Within SCAN+rVV10, Sc2MnFeIr2Al2 in P-4m2 (remark: doubtful: it includes the strain energy of another functional's geometry) is found to have a formation energy of -0.76 eV per atom.